compound  symmetry  system  theory  result  observed
Pb<sub>2</sub>CaSrO<sub>6</sub>  #121  lattice parameters set to SrCaSn<sub>2</sub>O<sub>6</sub> values  LDA  mean distance to the nearest neighbour 2.122 Å; mean distance from the Pb site to its 6 nearest neighbours 2.060 Å  -
Sc<sub>2</sub>Ga<sub>5</sub>InN<sub>8</sub>  #111  +2% [001] uniaxial strain, lateral dimensions fixed  GGA-PBEsol  mean distance to the nearest neighbour 2.003 Å; shortest distance from Ga to its first shell of neighbours 1.976 Å; longest distance from Ga to its first shell of neighbours 1.982 Å  -
AlIn3O6  R3  -3% biaxial strain in the (10-10) plane, other dimensions held  GGA-PBE  mean distance to the nearest neighbour 1.970 Å; shortest distance from In to its first shell of neighbours 2.081 Å; longest distance from In to its first shell of neighbours 2.289 Å  -
Cu  Fm-3m  -  GGA-PBEsol  mean distance to the nearest neighbour 2.516 Å; lattice constant a 3.558 Å; mean distance from the Cu site to its 12 nearest neighbours 2.516 Å  a = 3.6 Å (fcc, 293 K)